First-principles data

vdW-DF-C09 predicts that Hf₂Se₈SnZr (space group P2/m) has a ΔHf of -1.1 eV atom⁻¹.